Simulation summary

* reaction Si3H8* → SiH3SiH2* + SiH3* on Si-terminated PtSi(011) (axes b < a < c) precovered with 3.8 CH3 per nm², simulation cell of 1.58 nm² in the surface plane: RPBE//rev-vdW-DF2 (remark: not checked against measurements) reaction energy for separately adsorbed reactants and products -1.22 eV
* NbOI₂-type TaOBr₂ monolayer, relaxed from a polar start: DFT (LDA) (remark: not checked against measurements; it has no polar well) lattice constant along the M–O chain axis 3.822 Å, lattice constant along the halogen-bridged axis 6.850 Å, thickness from atomic positions (z_max − z_min) 4.17 Å, metal dimerisation, long minus short metal-metal distance across the halogen bridges 0.963 Å